Computed values

| Crystal | Space group | Method | Calculated minimum direct energy gap [eV] |
|---|---|---|---|
| Ga$_3$B$_2$As$_5$ | Imm2 | PBEsol+D3(BJ) | 0.649 |
| Au$_2$CdSiS$_4$ | Pmn2$_1$ | r²SCAN | 2.066 |
| RbCaSbI6 | P312 | AK13 | 3.093 |
| AgAuCl$_4$ | C2/m | r2SCAN+D3(BJ) | 0.986 |